NaGeP (P63mc), (11-20) surface, 10.9 Å film / HISS (remark: doubtful: it includes the strain energy of another functional's geometry) / γ$_{surf}$: 0.8 J/m²
Ca2Mg3La (P4/mmm), Sr substituting for La, 1 in 4 / LDA / density of electronic states g(E) within roughly 0.4 eV on either side of the Fermi level: 0.924 states/eV per atom
AlAu$_{8}$ (#139), (101)-oriented surface, 3.6 Å thick / PBEsol (remark: doubtful) / density of electronic states g(E) within roughly 0.2 eV on either side of the Fermi level: 0.458 states/eV per atom
AlLaBaS$_{4}$ (#11), Sn$_{\mathrm{Al}}$, sublattice concentration 1/4 / PBEsol / calculated maximum gap around the Fermi energy: 1.193 eV / calculated ε(lowest unoccupied) − ε(highest occupied): 0.000 eV